Calculated properties

Calculations on rhombohedral Zr₃CrSe₈ in R3̄m, #166 with r2SCAN+rVV10 yield a ΔH_f of -1.29 eV/atom.
Calculations on monoclinic FeTb₂Si₂ in C2/m, #12 with r2SCAN yield a ΔH_f of -0.70 eV/atom.